Computed values

PBEsol+DMFT at 600 K, paramagnetic predicts that CrLi$_{2}$O$_{3}$ (P6$_{1}$22, No. 178) (double counting: following, kelvin: 600) has a paramagnetic bandgap E$_{g}$ calculated with DMFT of 1.4 eV, a largest long-lived local moment of the paramagnet along a single axis from dynamical mean-field theory of 1.9 μB and a maximum DMFT instantaneous local moment √⟨m_z²⟩ of 2.31 μB.